Simulation summary

(100)-oriented AuCuIn surface [I4mm], 8.5 Å thin film / HSE06 (remark: doubtful) / electronic DOS in a window of about ±0.2 eV centered on the Fermi energy: 0.284 states/eV per atom
Cs4RuO4 [I4/m], Br on the O site (Br_O), 1 of 16 replaced / BEEF-vdW (remark: not the ground state; doubtful: the moment doesn't fit the electron count, so bands are partly filled on this k-mesh) / cell spin magnetic moment: 7.64 μ_B / maximum spin magnetic moment on a single atom: 1.390 μ_B
B5P2AsSb2 [C2] / PBEsol / formation enthalpy: 0.01 eV/atom
MnRuNiGa [F-43m], (110) surface, 8.3 Å film / HSE06 / net magnetization: 1.14 Bohr magnetons per atom